Calculated properties

We ran DFT (r2SCAN) on AlLuB₂O₆ in R3̄ (under biaxial strain of +2.4% in the (0001) plane, other dimensions fixed) and found that its median optical excitation energy is 11.87 eV, its energy relative to the unstrained structure is 16.24 meV/atom and its mean in-plane normal stress in the tension-positive convention is 11.71 GPa.